Calculated properties

r2SCAN run on Sc3CuIn2 (P4/mmm) finished: magnitude of the In quadrupole coupling constant = 174 MHz, highest In NQR frequency = 29.0 MHz
r²SCAN+rVV10 run on BaLaAuSe2S (Cmcm) finished: magnitude of the S quadrupole coupling constant = 13.0 MHz, highest S NQR frequency = 7.46 MHz
r²SCAN+U run on VCr2InO6 (R3) finished: magnitude of the V quadrupole coupling constant = 11.0 MHz, highest V NQR frequency = 2.36 MHz
r2SCAN run on V2PaGaO8 (Cmmm) finished: magnitude of the V quadrupole coupling constant = 1.87 MHz, highest V NQR frequency = 0.378 MHz
r²SCAN+rVV10 run on AuLaSrTe3 (Pnma) finished: magnitude of the La quadrupole coupling constant = 17.2 MHz, highest La NQR frequency = 3.48 MHz
r²SCAN+U run on NH4VP2O7 (P21/c) finished: magnitude of the V quadrupole coupling constant = 10.6 MHz, highest V NQR frequency = 2.26 MHz
r2SCAN run on Au3SrBa (Cmcm) finished: magnitude of the Sr quadrupole coupling constant = 7.63 MHz, highest Sr NQR frequency = 1.27 MHz
r2SCAN run on HgKCsF6 (P3m1) finished: magnitude of the K quadrupole coupling constant = 0.774 MHz, highest K NQR frequency = 0.387 MHz